{"compound": "laurite (ruthenium disulphide)", "method": "DFT-PBEsol", "mass per unit volume [g/cc]": 6.310, "mean nearest-neighbour distance [Å]": 2.244, "unit-cell edge length a [Å]": 5.581, "mean bond length between the Ru site and its 6 nearest neighbours [Å]": 2.335, "measured": "density 6.14 g/cm³ (C2 type), a = 5.6 Å (pyrite, 298 K, X-ray diffraction)"}
{"compound": "WMo5Pt2", "space_group": "P-4m2", "method": "DFT-r2SCAN", "mass per unit volume [g/cc]": 14.11, "mean nearest-neighbour distance [Å]": 2.564, "unit-cell edge length a [Å]": 4.977, "lattice parameter c [Å]": 5.008, "mean bond length between the W site and its 14 nearest neighbours [Å]": 2.897}